DFT results

crystal & case & method & remark & result \\
\hline
LaCl2(SH) → LaCl(SH) + Cl (gas phase) & - & PBE0-D3(BJ)//ωB97X-D3(BJ) & not checked against measurements & bond cleavage energy at 0 K 5.26 eV \\
a Ge dangling bond (backed by two Ge and one O) near the interface of HfO2 on Ge(001) & 0.4 Å into the Ge from interface 2, the lower (001) face of Ge against HfO2, total charge 0, reaction: Ge• + H2 → Ge-H + H & HISS & one path at one site in one model; the released atom ends up bonded, not free; the start is hardly a minimum; not checked against measurements & E_IS relative to neutral DB + H2(g) 0.81 eV \\
solid Ga(C13H20N2O2)Cl (C13H20N2O2 has SMILES CC([O-])=CC(C)=NCCCN=C(C)C=C(C)[O-]) & molecular crystal, space group P-1, 2 formula units per primitive cell & r2SCAN+rVV10//rev-vdW-DF2 & the same calculation in rev-vdW-DF2 missed its lab check on differences between like compounds & static-lattice sublimation energy 160.1 kJ mol⁻¹; Δ_subH at 298 K (approximated by static Δ_subE − 2RT) 155.1 kJ mol⁻¹ \\
NH2/Cu(100), clean surface & coverage 0.99 per nm², intact & RPBE & the same calculation in r2SCAN+rVV10 missed its lab check & adsorbate binding energy E_b (more negative = stronger binding) -2.29 eV \\